Computed values

We ran SOGGA on MgZr3C2 [P63/mmc] and found that its density of states within about 0.4 eV of the Fermi energy is 0.549 states/eV per atom.

When W2MoCo2Ni7 [C2/m] is calculated with PBEsol, the density of states within about 0.4 eV of the Fermi energy is 1.000 states/eV per atom.

We ran HSE06 on Hf3W2Se9Te [P3m1] and found that its density of states within about 0.4 eV of the Fermi energy is 0.194 states/eV per atom.

We ran r2SCAN+D3(BJ) on C10H6Br2AgAt4N2 [P-1] (at 1 GPa) (remark: doubtful: the average over energy may be far from the value at the Fermi level itself, and can even change the other way) and found that its density of states within about 0.4 eV of the Fermi energy is 0.135 states/eV per atom.

When Ni9GeSb2 [P4/mmm] (-2% uniaxial strain along [001]) is calculated with MVS, the density of states within about 0.4 eV of the Fermi energy is 0.650 states/eV per atom.

When Nb2MoWSe8 [Pm] (+2% biaxial strain in the (001) plane, other dimensions held) is calculated with r2SCAN+D3(BJ) (remark: doubtful: the cells may differ in a second way, such as a distortion that only some of them made, so their differences needn't come from the stated change), the density of states within about 0.4 eV of the Fermi energy is 0.403 states/eV per atom.

When HfPtVS6 [P-31m] is calculated with rev-vdW-DF2, the density of states within about 0.4 eV of the Fermi energy is 0.353 states/eV per atom, the near-EF spin polarization is 63.51 %, the largest local spin magnetic moment μ_spin is 1.025 Bohr magnetons and the relative energy E_rel (reference: P312 ordering) is -18.00 meV atom⁻¹.

When CrWN2 [Cm] is calculated with PBEsol, the density of states within about 0.4 eV of the Fermi energy is 0.460 states/eV per atom and the largest local spin magnetic moment μ_spin is 2.054 Bohr magnetons.

We ran rev-vdW-DF2 on Ta4MoTe10 [R3m] and found that its density of states within about 0.4 eV of the Fermi energy is 0.582 states/eV per atom.

We ran r2SCAN on Sc3YN2 [P63/mmc] (at 2 GPa) and found that its density of states within about 0.4 eV of the Fermi energy is 0.710 states/eV per atom.

When In4SeS [R-3m] (at 4 GPa) is calculated with OFR2, the density of states within about 0.4 eV of the Fermi energy is 0.347 states/eV per atom.

We ran rVV10 on VTi4S6Se4 [P3m1] (on the lattice of VSn4S6Se4) and found that its density of states within about 0.4 eV of the Fermi energy is 0.677 states/eV per atom, its near-EF spin polarization is 25.25 % and its largest local spin magnetic moment μ_spin is 1.356 Bohr magnetons.

We ran LDA on Mg4Cd2STe5 [P3m1] and found that its density of states within about 0.4 eV of the Fermi energy is 0.204 states/eV per atom.

We ran PBEsol on Zr2TiPt4Si4 [Immm] (-1.2% uniaxial strain along [010]) and found that its density of states within about 0.4 eV of the Fermi energy is 0.391 states/eV per atom, its strain-induced change in total energy is 1.726 meV atom⁻¹ and its uniaxial normal stress (compression negative) is -2.920 GPa.

When VMo2PtTe8 [P2/m] is calculated with mTASK (remark: doubtful), the density of states within about 0.4 eV of the Fermi energy is 0.442 states/eV per atom, the near-EF spin polarization is 9.09 % and the largest local spin magnetic moment μ_spin is 2.232 Bohr magnetons.

When Sr3In2O4Te2 [R-3m] is calculated with LDA, the density of states within about 0.4 eV of the Fermi energy is 0.255 states/eV per atom.